DFT results

rigid-ion Morse (force field) predicts that orthorhombic Si2GeO6 (C222) (uniaxial [100] strain of +2.4%) has a strain energy per atom of 3.154 meV per atom and an axial stress under uniaxial loading (tensile positive) of 2.856 GPa.
LDA predicts that CdI2-type MgI2 (P-3m1) (+1.6% biaxial strain in the (0001) plane, other dimensions held) has a calculated electronic band gap of 3.2 eV.